{"formula": "Pd7B3", "sg": "P63mc", "xc": "r2SCAN+rVV10", "modulus of rigidity [GPa]": 59, "Young's modulus E [GPa]": 162}
{"formula": "Ca2CdZn2Se5", "sg": "I-4m2", "xc": "DD-r2SCANH with spin-orbit coupling", "minimum direct energy gap less the fundamental gap with the dielectric-dependent hybrid DD-r²SCANH [eV]": 0.00}
{"formula": "Cd3TeS2", "sg": "No. 9", "xc": "r2SCAN+rVV10", "bulk modulus K [GPa]": 55}
{"formula": "CdGeN2", "sg": "No. 26", "xc": "r²SCAN", "total magnetic moment per atom [μB per atom]": 0.00}